First-principles data

[PW91] Si4C3Ge (space group Cm): density of states N(E) averaged over approximately EF ± 0.4 eV = 0.129 states/eV per atom
[GGA-PBEsol] ScInAl2N4(11-20) surface (space group P3m1), 5.0 Å film: E_vac − E_CBM = 3.6 eV
[PBE+D3(BJ)] Sn3S2Se4 (space group C2/m), isolated sheet, 2 layers: E_vac − E_CBM = 5.2 eV
[RPBE] Pt4InSb(010) surface (space group C2/m), 4.0 Å film (remark: doubtful: it includes the strain energy of another functional's geometry): surface energy per unit area = 1.1 J/m²
[r²SCAN] Ta2TiC3 (space group Immm): density of states N(E) averaged over approximately EF ± 0.2 eV = 0.294 states/eV per atom
[PBE+D3(BJ)] rock-salt InAs (space group Fm-3m) (remark: doubtful: it includes the strain energy of another functional's geometry): E_f = 0.0 eV/atom [expt.: InAs (F-43m): formation enthalpy -58.6 kJ/mol (298 K)]
[r²SCAN] MgZnO2(110) surface (space group P4/mmm), 12.7 Å film: E_vac − E_CBM = 2.7 eV
[GGA-PBEsol] HfPtSSe3 (space group Cm), isolated sheet, 4 layers (remark: doubtful): IP = 5.1 eV
[PBE+D3] InAl5N6 (space group Cm), Mg substituting for Al (site 5 of 5), 1 in 15: calculated largest energy gap near the Fermi level = 2.678 eV, calculated HOMO-LUMO gap = 0.000 eV
[MACE-MPA-0 (machine-learned potential)] PdAu(110) surface (space group Pm-3m), 11.4 Å film: surface energy per unit area = 1.1 J/m²
[GGA-PBE] fluorite-type CoSi2, Pd incorporated on the Co sublattice, 12.5% Pd: density of states N(E) averaged over approximately EF ± 0.4 eV = 0.326 states/eV per atom
[LDA] Mg2NiZnSn2(11-20) surface (space group R3m), 4.4 Å film (remark: doubtful: it includes the strain energy of another functional's geometry): surface energy per unit area = 1.1 J/m²
[GGA-PBE] HfZr2N3 (space group P-3m1), neutral N vacancy (next to 3 Hf and 3 Zr), 24-atom cell: density of states N(E) averaged over approximately EF ± 0.4 eV = 0.340 states/eV per atom
[GGA-PBE] Ru2PSb (space group Pmn21), neutral Sb-on-Ru antisite defect (11-fold site), 32-atom cell, from the pure elements: energy of formation = 2.0 eV
[r²SCAN+rVV10] MgNi2Ga(110) surface (space group Fm-3m), 8.3 Å film: density of states N(E) averaged over approximately EF ± 0.2 eV = 0.478 states/eV per atom
[GGA-PBEsol] TiPt, (100) film, about 9 Å thick, with Pd for the outermost Pt: density of states N(E) averaged over approximately EF ± 0.2 eV = 1.258 states/eV per atom
[r²SCAN+D3(BJ)] La2Si2O7 (space group P21/m), N substituting for O (site 4 of 5), 1 in 28 (remark: doubtful: it includes the strain energy of another functional's geometry): energy of substitution = 5.5 eV
[GGA-PBEsol] Tl3InGa2C3 (space group P-62m), (10-10) surface, 16.0 Å film: surface energy per unit area = 1.1 J/m²
[LDA] FeBi2Se4 (space group R-3m), isolated sheet, 2 layers: density of states N(E) averaged over approximately EF ± 0.2 eV = 0.713 states/eV per atom, spin polarization P close to the Fermi level = -92.51 %, maximum local spin moment = 3.265 μ_B
[revPBE+D3(BJ)] GeSiO4 (space group C2): calculated E_gap = 4.3 eV
[SevenNet-0 (machine-learned potential)] Cr3Si-type Mo3Os, neutral Os vacancy, 32-atom cell, Mo-rich: energy of formation = 1.8 eV
[PET-OMat-S (machine-learned potential)] MgZnF4 (space group Cmmm), neutral Mg vacancy, 24-atom cell, from the pure elements: energy of formation = 11.7 eV
[LAK] rock-salt CdS (space group Fm-3m), (001) surface, 10.8 Å film: calculated E_gap = 1.2 eV [expt.: bulk CdS (wurtzite, P63mc): band gap 2.45 eV]
[GGA-PBE] GeSi5N8 (space group I-4), neutral N interstitial, 28-atom cell: total magnetic moment per cell = 1 μ_B, maximum local spin moment = 0.184 μ_B